formula, space group, theory, result
tetragonal ThIr2P2, "P4/nmm, tetragonal", r²SCAN, density 13.37 g/cm³; energy above competing phases -20 meV/atom; cohesive energy 6.54 eV/atom; states at Fermi level 0.24 per eV per atom
monoclinic K5NiGe2O8, "Cc, monoclinic", r²SCAN+U, density 3.00 g/cm³; energy above competing phases 61 meV/atom